DFT results

| crystal | space group | functional | result |
|---|---|---|---|
| NaFe2OsO6 | R3 | r2SCAN+rVV10 | largest atomic moment 3.82 μB; magnetisation 0.77 T; lead of parallel spins over the best other order 3 meV per magnetic atom |
| NbVF6 | Fm-3m | GGA-PBE | shear modulus 29 GPa; Young's modulus 79 GPa |